Compound; Symmetry; System; Theory; Strain energy [meV/atom]; Average in-plane stress (tensile positive) [GPa]
CsRbI8; Pc; (001)-plane biaxial strain: -2%; PET-MAD-S 1.6 (machine-learned potential); 1.771; -0.328
MgZnO2; P-4m2; -1.2% biaxial strain in the (100) plane; DFT (PBE); 2.513; -2.530